* amorphous In-Zn oxide (In:Zn = 5:1), In atom (bonded to 5 O; to 6 O without the defect; 2.26 Å from the defect) at an O vacancy (charge +2; the missing O was bonded to 3 In; nearest metals In at 2.3 Å, In at 2.5 Å, In at 3.2 Å, In at 3.6 Å and In at 3.7 Å): HSE06 on r²SCAN geometries (remark: such values missed their lab check, which had only other elements; a learned potential made the glass; includes a lasting rearrangement of the glass) ¹¹⁵In C_Q 320 MHz
* monoclinic ZrO2 in P21/c, Al on Zr's site next to Sc on Zr's site, charge -1, spin 1/2, about C1 symmetry, nucleus: Zr with 7 O at 2.06 to 2.31 Å, 4.01 Å from the atom with the most spin: hybrid DFT (HSE06) (remark: this charge is never the stable one; the isotropic part lacks core polarization) ⁹¹Zr dipolar hyperfine term T (A∥ = a_iso + 2T) -0.17 MHz
* a-La2Hf2O7, reaction La-O + H2O → La-OH + H-O of one molecule with one La-O bond, at one 2.42 Å bond picked for a low transition state, with the attacked La bonded to 6 O, and the leaving O to 1 Hf and 2 La at angles of 104° and 131° to the bond: r²SCAN+rVV10 (remark: barely checked against measurements; a learned potential made the glass; other bonds change too; probably about 0.2 eV too low, to judge by coupled cluster on molecules; the search is unsure in glasses with a metal; next to no barrier is left with zero-point energy; the attacked bond doesn't fully break) barrier height from the molecule's lowest-energy configuration adjacent to the bond 0.08 eV
* bare (10-10)-oriented GaN surface, ordered monolayer of the alcohol C4H10O (R-OH → RO* + H*, R = butyl, H* on a surface anion), 4.06 molecules per nm², 2 per cell: rev-vdW-DF2 (remark: this kind of calculation missed its lab check; such tilts were far too large) average inclination of the tails to the substrate normal 55.5 deg